DFT results

1. gas-phase dissociation GeH(OMe) → GeH + OCH3: ωB97M-V//ωB97X-D3(BJ) (remark: not checked against measurements) energy required to break the bond at T = 0 K 3.72 eV